[mBEEF] hexagonal In3P2As (P6_3mc), (10-10)-oriented surface, 10.9 Å film: EA = 4.22 eV
[PBEsol] monoclinic SrLuF5 (C2/c): volume per atom = 13.1 Å³/atom